Computed values

When monoclinic YSc3In2N6 (Cm) is calculated with WC, the direction-averaged hole mass mh (harmonic mean) is 0.455 m_e. When monoclinic ZrCl4 (P2/c) (under 8 GPa pressure) is calculated with r²SCAN+D3(BJ) (remark: doubtful), the direction-averaged hole mass mh (harmonic mean) is 1.161 m_e. When cubic ordered Ca0.5Sr0.5SnO3 (Fm-3m) is calculated with PBEsol (remark: doubtful), the direction-averaged hole mass mh (harmonic mean) is 0.985 m_e. When K2TaNbO6 (R3m) (+4.5% biaxial strain in the (0001) plane) is calculated with PBE (remark: doubtful), the direction-averaged hole mass mh (harmonic mean) is 1.766 m_e.